Task: estimate the r²SCAN+rVV10 result for wurtzite MgTe (strained +3.6% in shear between [1-100] and [11-20]).
Answer: calculated direct band gap 3.063 eV
Experiment gives unstrained MgTe (β, wurtzite, P63mc) a band gap of 3.49 eV (direct).